DFT results

orthorhombic MoWTa2Si8 (Cmm2, No. 35) | r²SCAN | formation energy: -0.4 eV/atom
trigonal MoWGe2(10-10) surface (P-3m1, No. 164), film 5.4 angstroms in thickness | MACE-MPA-0 (machine-learned potential) | surface energy σ: 1.4 J/m^2